First-principles data

* reaction TaI5(g) + 7/3 [AlCl3]2(g) + 7 H2(g) → Al3Ta(s) + 5/3 AlI3(g) + 14 HCl(g): ωB97M(2) with measured sublimation enthalpies and rev-vdW-DF2's formation energy of the solid (remark: the same calculation in ωB97M-V missed its lab check) heat of reaction at 298 K (ΔH) 14.87 eV
* reaction Rh(acac)(CO)2(g) + 1/2 [Al(N(CH3)2)3]2(g) → RhAl(s) + CH3CCC(CH3)O(g) + 1/2 HN(CH3)2(g) + 5/2 CH3NCH2(g) + 2 CO(g) + 1/2 H2(g) + H2O(g), acac: acetylacetonate: ωB97M(2) with measured sublimation enthalpies and rev-vdW-DF2's formation energy of the solid (remark: the same calculation in ωB97M-V missed its lab check) heat of reaction at 298 K (ΔH) 5.02 eV
* the reaction Ru(C6H6)(chd)(g) + 12 O2(g) → Ru(s) + 12 CO2(g) + 7 H2(g), chd: 1,3-cyclohexadiene: CCSD(T) with measured sublimation enthalpies heat of reaction at 298 K (ΔH) -51.77 eV
* reaction Ni(Me-amd)2(g) + 2 SiH3N(CH3)2(g) → NiSi2(s) + 2 HMe-amd(g) + 2 CH3NCH2(g) + 3 H2(g), HMe-amd: N,N'-dimethylacetamidine, Me-amd: N,N'-dimethylacetamidinate: ωB97M-V with measured sublimation enthalpies and rev-vdW-DF2's formation energy of the solid (remark: this method missed its lab check) heat of reaction at 298 K (ΔH) -0.06 eV
* the reaction Co(acac)2(g) + 2 SiH4(g) → CoSi2(s) + CH3CHCHC(CH3)O(g) + CH3CCH(g) + HCHO(g) + CO(g) + 3 H2(g) + H2O(g), acac: acetylacetonate: ωB97M-V with measured sublimation enthalpies and rev-vdW-DF2's formation energy of the solid (remark: this method missed its lab check) heat of reaction at 298 K (ΔH) 1.79 eV
* WSi2(s) formation via WBr5(g) + 13/4 SiH2Cl2(g) → WSi2(s) + 5/4 SiBr4(g) + 13/2 HCl(g): ωB97M(2) with measured sublimation enthalpies and rev-vdW-DF2's formation energy of the solid (remark: the same calculation in ωB97M-V missed its lab check) heat of reaction at 298 K (ΔH) 0.68 eV
* reaction Nb(N(CH3)2)5(g) + Si2Cl6(g) + 1/2 H2(g) → NbSi2(s) + 5 HCN(g) + 5 CH4(g) + 6 HCl(g): ωB97M(2) with measured sublimation enthalpies and rev-vdW-DF2's formation energy of the solid (remark: the same calculation in ωB97M-V missed its lab check) heat of reaction at 298 K (ΔH) 6.88 eV
* reaction Ir(C2H4)2(acac)(g) + 3 NH3(g) → Ir(s) + 2 C2H4(g) + 3 HCN(g) + 2 CO(g) + 13/2 H2(g), acac: acetylacetonate: ωB97M-V with measured sublimation enthalpies (remark: this method missed its lab check) heat of reaction at 298 K (ΔH) 7.28 eV
* reaction Rh(EtCp)(CO)2(g) + 37/2 O3(g) → Rh(s) + 7 CO2(g) + 2 CO(g) + 37/2 O2(g) + 9/2 H2O(g): ωB97M(2) with measured sublimation enthalpies (remark: the same calculation in ωB97M-V missed its lab check) heat of reaction at 298 K (ΔH) -73.12 eV
* the reaction 5/2 [Al(N(CH3)2)3]2(g) + TiI4(g) → TiAl(s) + 4 Al(N(CH3)2)2I(g) + 7/2 HN(CH3)2(g) + 7/2 CH3NCH2(g): ωB97M-V with measured sublimation enthalpies and rev-vdW-DF2's formation energy of the solid (remark: this method missed its lab check) heat of reaction at 298 K (ΔH) 9.46 eV
* reaction Ni(Me-amd)2(g) + 3 SiH2Cl2(g) → NiSi(s) + 2 CH3NC(CH3)NCH2(g) + 2 SiHCl3(g) + 3 H2(g), Me-amd: N,N'-dimethylacetamidinate: ωB97M(2) with measured sublimation enthalpies and rev-vdW-DF2's formation energy of the solid (remark: the same calculation in ωB97M-V missed its lab check) heat of reaction at 298 K (ΔH) 1.01 eV
* reaction 5 TaF5(g) + 37/4 SiHCl3(g) + 37/4 H2(g) → Ta5Si3(s) + 25/4 SiF4(g) + 111/4 HCl(g): CCSD(T) with measured sublimation enthalpies and rev-vdW-DF2's formation energy of the solid heat of reaction at 298 K (ΔH) 7.88 eV
* reaction 2 TaI5(g) + 11 Al(CH3)3(g) → Ta2Al(s) + 10 Al(CH3)2I(g) + 13 CH3(g): CCSD(T) with measured sublimation enthalpies and rev-vdW-DF2's formation energy of the solid heat of reaction at 298 K (ΔH) 16.26 eV
* reaction Pt(acac)2(g) + 1/2 Si2H6(g) → PtSi(s) + 2 CH3C(O)CHCCH2(g) + 1/2 H2(g) + 2 H2O(g), acac: acetylacetonate: ωB97M(2) with measured sublimation enthalpies and rev-vdW-DF2's formation energy of the solid (remark: the same calculation in ωB97M-V missed its lab check) heat of reaction at 298 K (ΔH) 0.43 eV
* reaction Ni(iPr-amd)2(g) → Ni(s) + 2 CH3CH(CH3)NCHCH3(g) + 2 CH3CN(g) + C2H4(g) + H2(g), iPr-amd: N,N'-diisopropylacetamidinate: ωB97M-V with measured sublimation enthalpies (remark: this method missed its lab check) heat of reaction at 298 K (ΔH) 2.45 eV
* molybdenum growth reaction MoF5(gas) + 5/4 SiH4(gas) → Mo(solid) + 5/4 SiF4(gas) + 5/2 H2(gas): ωB97M-V with measured sublimation enthalpies (remark: this method missed its lab check) heat of reaction at 298 K (ΔH) -7.35 eV